transition-state theory on ωB97M-V//r²SCAN+rVV10 predicts that the reaction HfCl4 → HfCl3* + Cl* at a full inhibitor layer of benzoic acid (bound by PhCOOH + OH* → C7H5O2* + H2O; 5.0 per nm²) on amorphous HfO2 surface with an OH density of 6.7 nm⁻² (supercell area 1.19 nm², p_gas = 10 Pa) (remark: not checked against measurements; a higher saddle may lie on the way; one patch of a glass that a learned potential made; with estimated vibrations) has an Ea(from adsorbed state, 250 °C) in the Arrhenius rate law of 2.15 eV, a decadic logarithm of the rate coefficient in s⁻¹ for reaction out of the adsorbed state at 250 °C of -9.7, a log10 of the reverse rate constant in s⁻¹ at 250 °C of 9.9 and a log10 of the forward turnover frequency in s⁻¹ at 250 °C, neglecting the reverse reaction of -18.4.
r²SCAN+rVV10 gives a full inhibitor layer of imidazole (bound by imidazole → C3H3N2* + ½ H2) on clean Ru(0001) (1.57 nm² slab cell, inhibitor loading 4.4 molecules/nm²) (remark: this form may be reached only by further steps) a diameter of the largest gap after removing the most weakly bound molecule of 3.0 Å, a van der Waals footprint of the molecules as a fraction of the surface area of 0.97, a D_max of the openings in the layer of 0.8 Å and a ⟨z_top⟩ of the adsorbed molecules relative to the surface of 3.5 Å.
r²SCAN+rVV10 predicts that tetrakis(dimethylamido)hafnium adsorbed on a full inhibitor layer of pinacolborane (bound by HBpin → BC6H12O2* + ½ H2; 2.7 per nm²), less one molecule per cell, on bare W(110) (1.48 nm² cell) has a shortest adsorbate–surface H–W distance (H of the adsorbate, W of the surface) of 2.47 Å, a vertical position of the precursor's Hf atom relative to the topmost non-hydrogen atom of the unperturbed layer, positive above of 0.7 Å and a net molecular charge in the adsorbed state (Bader partitioning) of -0.03 e.
transition-state theory on r²SCAN+rVV10 predicts that tricarbonyl(1,3-cyclohexadiene)ruthenium adsorbed on a full inhibitor layer of aniline (bound by aniline → C6H6N* + ½ H2; 4.5 per nm²), less one molecule per cell, on bare TiN(100) slab (supercell area 1.78 nm², p_gas = 10 Pa) (remark: not checked against measurements; with estimated vibrations) has a lg θeq for molecular adsorption at 250 °C, with no reactions considered of -9.3.
r²SCAN+rVV10 gives dicarbonyl(cyclopentadienyl)cobalt adsorbed on a full inhibitor layer of bis(dimethylamino)dimethylsilane (bound by SiMe2(NMe2)2 + H* → SiC4H12N* + C2H7N; 2.1 per nm²) on amorphous SiO2 surface with an OH density of 4.1 nm⁻² (1.45 nm² surface unit cell) (remark: not checked against measurements; one patch of a glass that a learned potential made; the slab has a lower form) an E_ads of the molecule (negative = bound) of -0.66 eV.
rev-vdW-DF2//r²SCAN+rVV10 gives (cyclopentadienyl)tris(dimethylamido)hafnium adsorbed on a full inhibitor layer of octylphosphonic acid (bound by OctPO3H2 → PC8H18O3* + ½ H2; 5.4 per nm²), less one molecule per cell, on clean Cu(111) (1.48 nm² surface unit cell) (remark: not checked against measurements; the reference layer relaxed to a lower form) an E_ads of the molecule (negative = bound) of -0.54 eV.